Formula & System & Functional & Remark & Activation barrier relative to the adsorbed reactant [eV] & Apparent activation energy relative to the gas-phase reactant [eV] \\
\hline
dissociation of adsorbed SiH$_3$N(CH$_3$)$_2$ into adsorbed SiH$_2$N(CH$_3$)$_2$ and H on Co/Si-terminated CoSi(100) at a preadsorbed Si coverage of 13.7 nm⁻² & surface cell area 1.17 nm² & rev-vdW-DF2 & this method missed its lab check on clean surfaces' barriers & 0.79 & -0.18 \\